Computed values

We ran r2SCAN meta-GGA on Cu$_\text{Y}^{×}$ in InCuAgY in F$\bar{4}$3m (32-atom cell, chemical potentials of the pure elements) and found that its formation enthalpy is 2.29 eV.

We ran mBEEF on a neutral Ga vacancy in Y2GaSi2 in P4/mbm (30-atom cell, from the pure elements) (remark: doubtful: it includes the strain energy of another functional's geometry) and found that its formation enthalpy is 0.97 eV.

We ran PET-OMat-S (machine-learned potential) on a neutral Cd vacancy (site 6 of 7) in Cd7SnS2Se6 in Cm (32-atom cell, from the pure elements) and found that its formation enthalpy is 1.24 eV.

We ran TM on v$_\text{S}^{×}$ (next to 3 Ge) in SnGe$_6$S$_3$Te$_4$ in Cm (28-atom cell, chemical potentials of the pure elements) (remark: doubtful: it includes the strain energy of another functional's geometry) and found that its formation enthalpy is 1.64 eV.